First-principles data

With HSE06 hybrid DFT, we obtain for the Li_Ca defect in cubic calcium fluoride a shortest Li–F separation, defect charge +1 of 1.82 Å, a Li off-site displacement, q = +1 of 0.80 Å, a shortest Li–F separation, defect charge 0 of 1.99 Å, a Li off-site displacement, q = 0 of 0.50 Å, a shortest Li–F separation, defect charge -1 of 2.04 Å and a Li off-site displacement, q = -1 of 0.59 Å.